FeTi₇N₂ (Fm-3m)
functional: PBEsol+SOC
remark: not the ground state
magnetization M: 0.2 Bohr magnetons per atom